DFT results

- tetragonal AgInGeSe₄ [I4̄, No. 82], electron transport: r2SCAN + spin-orbit coupling Seebeck coefficient at 600 K and a carrier concentration of 1e+18 cm⁻³ -380 μV K⁻¹, Seebeck coefficient at 600 K and a carrier concentration of 1e+19 cm⁻³ -194 μV K⁻¹, Seebeck coefficient at 600 K and a carrier concentration of 1e+20 cm⁻³ -70 μV K⁻¹
- cubic strontium disilicide [P4₃32, No. 212], electron transport: r2SCAN + spin-orbit coupling (remark: The undoped crystal's own electrons and holes change the coefficient by 10 μV/K or more up to 10²⁰ per cm³ at 300 K, up to 10²¹ at 600 K and up to 10²¹ at 900 K, and the second set's often at heavier doping and lower temperature too. Those values, of which some even have their sign reversed, hang on the overlap, and on giving electrons and holes the same relaxation time. r2SCAN can close a real gap. HSE06 gives these bands a gap of 0.05 eV) Seebeck coefficient at 600 K and a carrier concentration of 1e+18 cm⁻³ 62 μV K⁻¹, Seebeck coefficient at 600 K and a carrier concentration of 1e+19 cm⁻³ 60 μV K⁻¹, Seebeck coefficient at 600 K and a carrier concentration of 1e+20 cm⁻³ 39 μV K⁻¹, Seebeck coefficient at 600 K and a carrier concentration of 1e+21 cm⁻³ -69 μV K⁻¹